{"compound": "MgHgCd₂Se₄", "space_group": "P222₁", "system": "superlattice, 2/2 stacking", "method": "rSCAN", "average volume per atom [Å³ per atom]": 28.4}
{"compound": "Y10CP", "space_group": "R-3m", "system": "2 + 2 superlattice", "method": "PBEsol", "density of states N(E) averaged over approximately EF ± 0.4 eV [states/eV per atom]": 1.225}